rev-vdW-DF2 run on the reaction SiH3Cl* → SiH2Cl* + H* on Si-terminated IrSi(011) (axes b < a < c) precovered with 4.4 PF3 per nm², 1.57 nm² cell (remark: not checked against measurements) finished: ΔE of reaction with adsorbates at infinite separation = -0.72 eV
r2SCAN+rVV10//rev-vdW-DF2 run on the reaction CH3OH* → CH3* + OH* on Mo(110) precovered with 2.9 (CH3)3CN per nm², 1.75 nm² cell (remark: not checked against measurements) finished: ΔE of reaction with adsorbates at infinite separation = -2.32 eV
PBE0-D3(BJ) on r2SCAN+rVV10 geometries run on amorphous SiBCN network in which 8% of the atoms are hydrogen (simulation cell Si₂₈B₂₄N₅₄C₈H₁₀), reaction B-N + CH3OH → B-OCH3 + H-N of one molecule with one B-N bond, minimum over the sampled bonds of this type (remark: the same calculation in r2SCAN+rVV10 missed its lab check on reaction energies; the glass is a bond-switching model; this glass's gap and easiest reactions may be those of defects; the attacked bond doesn't fully break) finished: net reaction energy E_rxn (reference: molecule in vacuum and empty glass matrix, negative values favorable) = -2.61 eV
r2SCAN+rVV10 run on Si0.5Ge0.5(100)-(2×1), with one F on each dimer atom, etch step (*Si)GeF3 + *Ge-F → *Si + *Ge + GeF4(g) (GeF4 leaving, with a neighbour's F; once the site has reacted with 2 F2), at the Ge that starts bonded to F at 1.70, F at 1.76, F at 1.76, F at 2.27 and Si at 2.37 Å, whose 2.37 Å bond breaks, 1.22 nm² cell (remark: not checked against measurements; may include the relief of strain in an etched pit; one random arrangement of the alloy) finished: energy of reaction to the adsorbed products, before desorption = 1.23 eV
r2SCAN+rVV10//rev-vdW-DF2 run on CH₃OH(ads) → CH₃(ads) + OH(ads) on O-covered Ir(111), initial O coverage 9.7 atoms nm⁻², supercell area of 1.03 nm² (remark: not checked against measurements; the layer rearranges into a higher form than its reference, and a lower one may exist; the search may have missed a lower arrangement of the layer) finished: ΔE of reaction with adsorbates at infinite separation = 0.65 eV
rev-vdW-DF2 run on the reaction cyclo[C(CHCH)CHCHCHCH]* → CHCHCHCHCCHCH* on Rh(100) (remark: not checked against measurements) finished: ΔE of reaction with adsorbates at infinite separation = 0.38 eV
RPBE//rev-vdW-DF2 run on dissociation of adsorbed AlFI₂ into AlI₂* and F* on Al-terminated ZrAl₃(110) (D0₂₃ structure) (remark: this method puts whole depositions too far uphill) finished: ΔE of reaction with adsorbates at infinite separation = 0.15 eV
rev-vdW-DF2//r2SCAN+rVV10 run on β-Si₃N₄(10-10) (NH₂: 4.5 nm⁻², NH: 4.5 nm⁻²), etch step (*N)3Si(NH2) + HCl(g) → (*N)3SiCl + NH3(g) (HCl replacing NH2), cell area 1.32 nm² (remark: not checked against measurements) finished: ΣE(isolated products) − ΣE(isolated reactants) = -0.28 eV, E(adsorbed products) − E(separated reactants) = -0.69 eV, energy required to desorb the volatile reaction product = 0.41 eV
r2SCAN+rVV10//rev-vdW-DF2 run on the reaction SiH2SiH2SiH2* → SiH2SiH2* + SiH2* on Si-terminated Mo5Si3(110) (remark: not checked against measurements) finished: ΔE of reaction with adsorbates at infinite separation = 0.21 eV
RPBE//rev-vdW-DF2 run on reaction Ti(cyclo[CCHCHCHCH])(Cp)* → Ti(Cp)* + cyclo[CCHCHCHCH]* on Si/Ti-terminated C54-TiSi2(131) (axes a < b < c) (remark: this method puts whole depositions too far uphill; an adsorbate's ring lies on the surface, and has nearly left its metal) finished: ΔE of reaction with adsorbates at infinite separation = -0.14 eV
HSE06-D3(BJ)//r2SCAN+rVV10 run on Si(100)-p(2×2), bare, with buckled dimers, reaction H2O → OH* + H* (dissociative adsorption), cell area 1.18 nm² (remark: not checked against measurements; the path was followed in a higher electronic state) finished: product energy relative to the isolated reactants = -2.41 eV
r2SCAN+rVV10//rev-vdW-DF2 run on reaction SiBr₂* → SiBr* + Br* on Si-terminated ZrSi₂(021) (axes c < a < b) (remark: not checked against measurements) finished: ΔE of reaction with adsorbates at infinite separation = -1.02 eV
RPBE//rev-vdW-DF2 run on surface reaction SiH₂Cl₂_ad → SiH₂Cl_ad + Cl_ad on Si-terminated NiSi₂(111) in the presence of 15.6 coadsorbed Ni per nm², supercell area of 1.15 nm² (remark: not checked against measurements; an adsorbed state may be short-lived; it may split as it lands) finished: ΔE of reaction with adsorbates at infinite separation = -0.05 eV
optB88-vdW//rev-vdW-DF2 run on AlH₂(N(CH₃)₂)(a) → AlH(N(CH₃)₂)(a) + H(a) on Ni₂Al₃ (10-11) with Al termination (remark: this method puts whole depositions too far uphill) finished: ΔE of reaction with adsorbates at infinite separation = 0.13 eV
PBE0-D3(BJ) on r2SCAN+rVV10 geometries run on amorphous phase of CaMgSi₂O₆, reaction Mg-O + NH3 → Mg-NH2 + H-O of one molecule with one Mg-O bond, at one 2.01 Å bond picked for a low transition state, with the attacked Mg bonded to 4 O, and the leaving O to 1 Si, 2 Mg and 1 Ca at angles of 87°, 113° and 126° to the bond (remark: the same calculation in r2SCAN+rVV10 missed its lab check on reaction energies; a learned potential made the glass; other bonds change too; the search is unsure in glasses with a metal) finished: net reaction energy E_rxn (reference: molecule in vacuum and empty glass matrix, negative values favorable) = 0.25 eV
RPBE//rev-vdW-DF2 run on COOH* → CO₂* + H*, Al/Cu-terminated θ-CuAl₂(101) (remark: not checked against measurements) finished: ΔE of reaction with adsorbates at infinite separation = -0.08 eV
rev-vdW-DF2 run on SiF₂N(CH₃)₂* dissociation into N(CH₃)₂* and SiF₂* on the Si/Ti-terminated Ti₅Si₃(0001) surface (remark: not checked against measurements; the program warned about an electronic state) finished: ΔE of reaction with adsorbates at infinite separation = -0.09 eV
optB88-vdW//rev-vdW-DF2 run on the reaction CH2OH* → CHOH* + H* on Al/Cu-terminated η2-CuAl(001) (axes b < c < a) (remark: not checked against measurements) finished: ΔE of reaction with adsorbates at infinite separation = 0.74 eV
optB88-vdW//rev-vdW-DF2 run on the reaction CH4* → CH3* + H* on Si-terminated Mo3Si(110) precovered with 7.4 CH3 per nm², 1.35 nm² cell (remark: not checked against measurements; the layer rearranges into a lower form than its reference; the layer has a lower arrangement that the search missed) finished: ΔE of reaction with adsorbates at infinite separation = 0.86 eV
HSE06-D3(BJ)//r2SCAN+rVV10 with a ωB97M-V cluster correction run on H-passivated Ge(001)-(2×1), reaction GeH3(g) + H* → GeH4(g) (abstraction by a radical) at a surface Sn atom next to Ge, 2.56 nm² supercell (remark: not checked against measurements) finished: energy change on going from the separated reactants to the separated products = -0.88 eV, reaction energy to the adsorbed product state, referenced to the separated reactants, before desorption = -1.08 eV, E_des (product) = 0.20 eV
r2SCAN on r2SCAN+rVV10 geometries run on amorphous InGaZnO4, reaction In-O + HBr → In-Br + H-O of one molecule with one In-O bond, at one 2.08 Å bond picked as typical, with the attacked In bonded to 6 O, and the leaving O to 2 Ga and 2 In at angles of 104°, 122° and 131° to the bond (remark: the same calculation in r2SCAN+rVV10 missed its lab check on reaction energies; a learned potential made the glass; other bonds change too; the search is unsure in glasses with a metal; the molecule falls apart with no barrier; the attacked bond doesn't fully break) finished: net reaction energy E_rxn (reference: molecule in vacuum and empty glass matrix, negative values favorable) = 1.93 eV
r2SCAN on r2SCAN+rVV10 geometries run on sp²-hybridized amorphous BN, reaction B-N + H2S → B-SH + H-N of one molecule with one B-N bond, minimum over the sampled bonds of this type (remark: the same calculation in r2SCAN+rVV10 missed its lab check on reaction energies; the glass is a bond-switching model) finished: net reaction energy E_rxn (reference: molecule in vacuum and empty glass matrix, negative values favorable) = -1.64 eV
r2SCAN+rVV10 run on bare rutile GeO2(110), etch step SF4(g) → F (on 1 Ge) + SF3 (on 1 O) (SF4 breaking its S-F bond), 1.07 nm² cell (remark: not checked against measurements; sensitive to the slab's thickness) finished: ΔE (separated reactants → product) = -1.80 eV
optB88-vdW//rev-vdW-DF2 run on reaction SiH2I2* → SiH2I* + I* on Si-terminated tetragonal MoSi2(112) precovered with 3.6 (Cp) per nm², supercell area of 1.65 nm² (remark: not checked against measurements; the layer rearranges into a higher form than its reference, and a lower one may exist; the search may have missed a lower arrangement of the layer) finished: ΔE of reaction with adsorbates at infinite separation = 0.00 eV
RPBE//r2SCAN+rVV10 run on Ru(10-10) with 4.4 F per nm² on its terrace, etch step *RuO + *F → RuOF(g) (the Ru is an adatom, and takes F from the terrace), 0.92 nm² cell (remark: not checked against measurements; its electronic state is in doubt; r2SCAN+rVV10's magnetism here may be an artefact; the open-shell product is less sure) finished: E_rxn to the isolated products = 4.01 eV, reaction energy of the product desorption step = 3.91 eV, E_des (from the most stable adsorbed form found) = 4.60 eV
RPBE//r2SCAN+rVV10 run on LaF3(0001), ligand transfer F* + SiHCl(CH3)2 → H* + SiFCl(CH3)2, which hands H to a top La atom (originally bonded to 9 F), 1.33 nm² cell (remark: not checked against measurements; a ligand lies under the surface in that form) finished: net reaction energy including product desorption, relative to the separated reactants, for the lowest-energy surface form found = 0.58 eV
RPBE//r2SCAN+rVV10 run on α-AlF₃(01-12), five-coordinated site, ligand transfer F* + SiBr4 → Br* + SiFBr3, which hands Br to a top Al atom (originally bonded to 5 F), 1.92 nm² supercell (remark: not checked against measurements; the ligand ends on another atom) finished: energy change of reaction, separated reactants to products after desorption = 0.02 eV, reaction energy of the product desorption step = -1.19 eV
r2SCAN+rVV10//rev-vdW-DF2 run on reaction Al(N(CH₃)₂)2(EtCp)* → Al(N(CH₃)₂)2* + (EtCp)* on Al-terminated NiAl(100) (remark: this method puts whole depositions too far uphill; an adsorbate's ring lies on the surface, and has nearly left its metal) finished: ΔE of reaction with adsorbates at infinite separation = -0.59 eV
r2SCAN+rVV10 run on amorphous phase of GeS₂, reaction S-S + CH3OH → S-OCH3 + H-S of one molecule with one S-S bond, at one 2.06 Å bond picked for a low product, with the attacked S bonded to 1 S and 1 Ge, and the leaving S to 1 S and 1 Ge at an angle of 95° to the bond (remark: this method missed its lab check on reaction energies; a learned potential made the glass) finished: net reaction energy E_rxn (reference: molecule in vacuum and empty glass matrix, negative values favorable) = 0.47 eV
rev-vdW-DF2 on r2SCAN+rVV10 geometries run on amorphous carbon hydrogenated to 36 at.% H (model composition C₉₆H₅₄), reaction C-C + HBr → C-Br + H-C of one molecule with one C-C bond, minimum over the sampled bonds of this type (remark: the same calculation in r2SCAN+rVV10 missed its lab check on reaction energies; the glass is a bond-switching model; the search may have missed a lower form) finished: net reaction energy E_rxn (reference: molecule in vacuum and empty glass matrix, negative values favorable) = -0.96 eV
optB88-vdW//rev-vdW-DF2 run on the reaction Co(iPr-dad)2* → Co(CH3CH(CH3)NCHCNCH(CH3)CH3)(iPr-dad)* + H* on Co/Si-terminated CoSi2(110), iPr-dad: 1,4-diisopropyl-1,4-diazabutadiene (remark: this method puts whole depositions too far uphill) finished: ΔE of reaction with adsorbates at infinite separation = -1.77 eV
r2SCAN+rVV10//rev-vdW-DF2 run on the reaction CO2* → CO* + O* on Sc/Si-terminated ScSi(010) (axes c < a < b) (remark: not checked against measurements) finished: ΔE of reaction with adsorbates at infinite separation = -0.11 eV